{"formula": "rhombohedral TaW6", "sg": "R-3", "xc": "PET-MAD-S 1.6 (machine-learned potential)", "single-crystal elastic constant C44 [GPa]": 115.9, "Poisson's ratio (Voigt–Reuss–Hill average)": 0.277, "longitudinal wave velocity of the polycrystalline aggregate [km s⁻¹]": 4.461, "speed of sound (shear waves, polycrystal) [km s⁻¹]": 2.476, "Debye temperature (elastic) [K]": 324.6}
{"formula": "rhombohedral MgPb3SnS5", "sg": "R3m", "xc": "PET-MAD-S 1.6 (machine-learned potential)", "modulus of rigidity (Hill average) [GPa]": 28.55, "E_VRH [GPa]": 73.78, "single-crystal elastic constant C11 [GPa]": 88.40, "single-crystal elastic constant C12 [GPa]": 38.90, "single-crystal elastic constant C13 [GPa]": 46.41, "single-crystal elastic constant C33 [GPa]": 93.82}
{"formula": "monoclinic Ag2AlTe3", "sg": "Cc", "case": "(010)-oriented surface, 13.3 Å thick film", "xc": "HISS", "DOS within ~0.2 eV of EF [states/eV per atom]": 0.582}
{"formula": "monoclinic ordered Sn0.6Ge0.4Se2", "sg": "C2/m", "xc": "r2SCAN+D3(BJ)", "E_form [eV/atom]": -0.32}